4H-SiC(0001):H, one H per outermost Si atom, recoil ejection of SiH from the surface, kick 50° from the outward normal at a random open azimuth to the group SiH as a whole, which has 3 Si-C bonds to the surface and whose Si lies 1.49 Å below the highest atom, 0.98 nm² cell at 0 K, one trajectory after a recoil of 14.91 eV
functional: r2SCAN molecular dynamics
kinetic energy of the SiH centre-of-mass motion normal to the surface after 8.36 fs: 5.19 eV
kinetic energy of the SiH centre-of-mass motion normal to the surface after 17.41 fs: 3.53 eV
kinetic energy of the SiH centre-of-mass motion normal to the surface after 29.84 fs: 2.27 eV
kinetic energy of the SiH centre-of-mass motion normal to the surface after 43.39 fs: 1.60 eV
kinetic energy of the SiH centre-of-mass motion normal to the surface after 59.97 fs: 1.24 eV
kinetic energy of the SiH centre-of-mass motion normal to the surface after 78.38 fs: 0.82 eV